Simulation summary

Al₃Ag₂Ba (P6/mmm) | r2SCAN+D3(BJ)-ATM | density of states within about 0.2 eV of the Fermi level 0.336 states/eV per atom
RbBC (P6₃/mmc) | LDA | density of states within about 0.2 eV of the Fermi level 0.084 states/eV per atom
InZr₂N (P6₃/mmc), uniaxially strained by +1.5% along [0001], zero transverse strain | HSE06 | density of states within about 0.2 eV of the Fermi level 0.337 states/eV per atom | energy relative to the unstrained cell 2.865 meV/atom | uniaxial stress, positive in tension 3.380 GPa
GaSr₂O₄ (I4/mmm) | AM05 (remark: doubtful: the average over energy may be far from the value at the Fermi level itself, and can even change the other way) | density of states within about 0.2 eV of the Fermi level 1.349 states/eV per atom
BiCuO4 (Cmmm), +0.5% biaxial strain in the (001) plane | HSE06 | density of states within about 0.2 eV of the Fermi level 0.219 states/eV per atom | energy relative to the unstrained cell 0.483 meV/atom | mean in-plane stress, positive in tension 1.302 GPa
AlAgNi (Cmcm) | PBEsol | density of states within about 0.2 eV of the Fermi level 0.423 states/eV per atom | shear modulus (Hill average) 39.40 GPa | Young's modulus (Hill average) 107.5 GPa | Poisson's ratio (Hill average) 0.364 | longitudinal speed of sound in a polycrystal 4.875 km/s | transverse speed of sound in a polycrystal 2.251 km/s
Zr₂Hf₂CN₃ (P3̄m1) | HSE06 | density of states within about 0.2 eV of the Fermi level 0.207 states/eV per atom | shear modulus (Hill average) 167.1 GPa | Young's modulus (Hill average) 413.2 GPa | elastic constant C11 527.3 GPa | elastic constant C12 156.4 GPa | elastic constant C13 95.91 GPa
CuIr₂Y₂ (Immm) | PBEsol | density of states within about 0.2 eV of the Fermi level 0.609 states/eV per atom | shear modulus (Hill average) 42.71 GPa | Young's modulus (Hill average) 116.0 GPa | Drude plasma energy (mean over directions) 3.920 eV | resistivity times mean free path, ρλ (mean over directions) 15.45 10⁻¹⁶ Ω m² | Poisson's ratio (Hill average) 0.358
ordered Mg₀.₄Cd₀.₆Te (R3̄m) | optB88-vdW | density of states within about 0.2 eV of the Fermi level 0.355 states/eV per atom
B20 PtAl (P213) | HISS | density of states within about 0.2 eV of the Fermi level 0.148 states/eV per atom
Ti3Ir2NiAl3 (P-62m), +1.5% biaxial strain in the (0001) plane | r2SCAN | density of states within about 0.2 eV of the Fermi level 0.281 states/eV per atom | energy relative to the unstrained cell 7.008 meV/atom | mean in-plane stress, positive in tension 4.912 GPa
RhY₂ (R3̄m), with the lattice vectors of La₂Rh | TM | density of states within about 0.2 eV of the Fermi level 0.888 states/eV per atom | mean Fermi velocity 3.228 10⁵ m/s